Computed values

At the rev-vdW-DF2 level, the elementary step ZrF₄(ads) + AlH₂(ads) → AlH₂F(ads) + ZrF₃(ads) on Al-terminated D0_23 ZrAl₃(110) shows a stretched Zr-F bond length in the TS geometry (bond breaking) of 2.77 Å, a F-Al separation at the saddle point for the nascent bond of 2.17 Å, a magnitude of the imaginary frequency at the transition state in the rigid-slab approximation of 157 cm^-1, a transition-state net Bader charge of the adsorbate of -1.83 e and a ZPE correction to the forward barrier of -0.01 eV.